Formula; Case; Theory; Remark; Result
Fm-3m ScSb(100) on P63mc InN(11-20); -; r²SCAN+rVV10 with HSE06 band edges; this method failed a lab check: a barrier's change between two metals on one substrate; "barrier height ΦBn -0.93 eV; barrier height ΦBp 1.61 eV"
TiSi2–Si (001) interface, with interfacial Sr; -; r²SCAN with HSE06 band edges; this method failed its lab check; "barrier height ΦBn 0.33 eV; barrier height ΦBp 0.79 eV"
CuZn (110)/Ta3N5 (110) stack; -; r²SCAN+rVV10 with HSE06 band edges; -; barrier height ΦBn 0.43 eV
TiC–H-terminated diamond (001) interface; -; r²SCAN with HSE06 band edges; this method failed its lab check; "barrier height ΦBn 4.92 eV; barrier height ΦBp 0.38 eV"
PtSi(001)/Si(001) interface with Ni substituted for Pt; 0.84 x 10^14 cm^-2; r²SCAN; "another sort of site lies lower; the Fermi level reaches a band edge; an idealized interface; this method failed its lab check"; "electron SBH 0.74 eV; Schottky barrier height for holes 0.04 eV"
ML PtS2/Pd (111) interface; -; r²SCAN+rVV10 with HSE06 band edges; this method failed a lab check: a barrier's change between two contacts, against spectra; "barrier height ΦBn 1.262 eV; barrier height ΦBp 1.388 eV"
PdGe–3C-SiC (001) interface; -; r²SCAN with HSE06 band edges; this method failed its lab check; "barrier height ΦBn 0.62 eV; barrier height ΦBp 1.60 eV"
Zr impurity on the Ni site at the interface between NiSi0.5Ge0.5(010) and Si0.5Ge0.5(001); 1.62 x 10^14 cm^-2; HSE06; "another sort of site lies lower; a lone dopant may differ; an idealized interface; the same calculation in r2SCAN failed its lab check"; "electron SBH 0.54 eV; Schottky barrier height for holes 0.38 eV"
rhombohedral Bi3Se4 (0001) on hexagonal BN (0001); -; r²SCAN+rVV10 with HSE06 band edges; this method failed a lab check: a barrier's change between two metals on one substrate; "barrier height ΦBn 3.49 eV; barrier height ΦBp 2.03 eV"
amorphous Zn0.8Ti0.2O1.2 on top of GaN; -; r²SCAN with hybrid band edges; "a learned potential made the glass; this method failed a lab check: barrier for electrons"; conduction-band offset ΔEc (Zn0.8Ti0.2O1.2 relative to GaN) 0.204 eV
TaSi2–diamond (111) interface; -; r²SCAN with HSE06 band edges; this method failed its lab check; "barrier height ΦBn 4.07 eV; barrier height ΦBp 1.23 eV"
CoAl (110)/tetragonal zirconia-structured HfO2 (101) stack; -; r²SCAN+rVV10 with HSE06 band edges; -; barrier height ΦBn 2.16 eV
Ni2Ge–InP (001) interface; -; r²SCAN with HSE06 band edges; "this method failed a lab check: a barrier's change between two contacts on one III–V crystal; this method failed a lab check: a barrier's change between two nitrides or other such compounds on Si or Ge"; "barrier height ΦBn 0.44 eV; barrier height ΦBp 0.90 eV"
PtPb4–Si (110) interface; -; r²SCAN with HSE06 band edges; this method failed its lab check; "barrier height ΦBn 0.66 eV; barrier height ΦBp 0.45 eV"
rhombohedral Ni3S2 (10-11) on orthorhombic BaTiO3 (100); -; r²SCAN+rVV10 with HSE06 band edges; this method failed a lab check: a barrier's change between two metals on one substrate; "barrier height ΦBn 0.58 eV; barrier height ΦBp 2.93 eV"
rhombohedral Ni3Se2 (10-11) on cubic InAs (110); -; r²SCAN+rVV10 with HSE06 band edges; this method failed a lab check: a barrier's change between two metals on one substrate; "barrier height ΦBn -0.34 eV; barrier height ΦBp 0.63 eV"
Ta3B4–Cd2SeTe (001) interface; -; r²SCAN with HSE06 band edges; this method failed its lab check; "barrier height ΦBn 0.07 eV; barrier height ΦBp 1.03 eV"
Ti2In5 on AlN(10-10); -; r²SCAN with HSE06 band edges; this method failed its lab check; "barrier height ΦBn 2.30 eV; barrier height ΦBp 3.31 eV"
ScCo–InAs (001) interface; -; r²SCAN with HSE06 band edges; this method failed its lab check; "barrier height ΦBn -0.69 eV; barrier height ΦBp 0.94 eV"
LaIr2–CdTe (001) interface; -; r²SCAN with HSE06 band edges; this method failed its lab check; "barrier height ΦBn 0.07 eV; barrier height ΦBp 1.18 eV"
Ti2Cu3 on SiGe(001); -; r²SCAN with HSE06 band edges; this method failed its lab check; "barrier height ΦBn 0.63 eV; barrier height ΦBp 0.40 eV"
PtSi on diamond(001); -; r²SCAN with HSE06 band edges; this method failed its lab check; "barrier height ΦBn 4.83 eV; barrier height ΦBp 0.47 eV"
fcc Au (100) on anti-Ruddlesden–Popper Ca4Bi2O (001); -; r²SCAN+rVV10 with HSE06 band edges; this method failed a lab check: a barrier's change between two metals on one substrate; "barrier height ΦBn 0.67 eV; barrier height ΦBp 0.25 eV"
hexagonal TaSi2 (10-10) on cubic SrTiO3 (110); -; r²SCAN+rVV10 with HSE06 band edges; this method failed a lab check: a barrier's change between two metals on one substrate; "barrier height ΦBn 0.10 eV; barrier height ΦBp 3.24 eV"
hexagonal NbB2 (11-20) on monoclinic HgCdO2 (100); -; r²SCAN+rVV10 with HSE06 band edges; this method failed a lab check: a barrier's change between two metals on one substrate; "barrier height ΦBn 0.12 eV; barrier height ΦBp 1.73 eV"
Cr(110) on Ta3N5(011) (pseudobrookite structure); -; r²SCAN+rVV10 with HSE06 band edges; -; barrier height ΦBn 0.17 eV
TiPt8–Ga2AsP (110) interface; -; r²SCAN with HSE06 band edges; this method failed its lab check; "barrier height ΦBn 0.95 eV; barrier height ΦBp 0.86 eV"
Tl–GaN (000-1) interface; -; r²SCAN with HSE06 band edges; this method failed its lab check; "barrier height ΦBn 2.20 eV; barrier height ΦBp 0.95 eV"
α-Pt2Si (112) on orthorhombic antiperovskite Ca3AsN (100); -; r²SCAN+rVV10 with HSE06 band edges; this method failed a lab check: a barrier's change between two metals on one substrate; "barrier height ΦBn 1.49 eV; barrier height ΦBp 0.14 eV"
ScIr–c-BN (110) interface; -; r²SCAN with HSE06 band edges; this method failed its lab check; "barrier height ΦBn 3.21 eV; barrier height ΦBp 2.58 eV"
LaIr5 on Ge(111); -; r²SCAN with HSE06 band edges; this method failed its lab check; "barrier height ΦBn 0.64 eV; barrier height ΦBp 0.01 eV"
ZrRu on diamond(001); -; r²SCAN with HSE06 band edges; this method failed its lab check; "barrier height ΦBn 4.42 eV; barrier height ΦBp 0.88 eV"